Calculated properties

HSE predicts that RbAmO2F2 [R-3m] (+2.25% biaxial strain in the (11-20) plane, other dimensions held) has a maximum local spin moment of 3.526 μB.